Simulation summary

We ran r2SCAN meta-GGA on Ge7Si3C6 (Cm) and found that its DOS within ~0.4 eV of EF is 0.061 states/eV per atom.
We ran HSE06 hybrid DFT on Ti-site vanadium in TiCuAl5 (R3m) (1-in-4 replacement) and found that its DOS within ~0.4 eV of EF is 0.468 states/eV per atom.
When La2Pt4AlSi3 (C222) is calculated with DFT (PBEsol), the DOS within ~0.4 eV of EF is 0.557 states/eV per atom.
When a neutral V vacancy in Nb2VN3 (R32) (24-atom cell) is calculated with vdW-DF-cx, the DOS within ~0.4 eV of EF is 0.289 states/eV per atom.
We ran HSE06 hybrid DFT on CaNiN (P42/mmc) and found that its DOS within ~0.4 eV of EF is 0.365 states/eV per atom.
We ran r2SCAN meta-GGA on Sb-site Se (SeSb) (next to 1 In and 5 Sn) in InSn2Sb3 (I4/mmm) (1-in-15 replacement) (remark: doubtful) and found that its DOS within ~0.4 eV of EF is 0.434 states/eV per atom.
When neutral Rh on the Nb site (RhNb) in NbRh2Pt (P4/mmm) (periodic cell with 32 atoms) is calculated with r2SCAN+D3(BJ), the DOS within ~0.4 eV of EF is 0.781 states/eV per atom.
When CaMg5Zn2 (Immm) is calculated with DFT (PBEsol), the DOS within ~0.4 eV of EF is 0.399 states/eV per atom and the Γ-point frequency of the computational cell's topmost phonon branch is 267.9 cm^-1.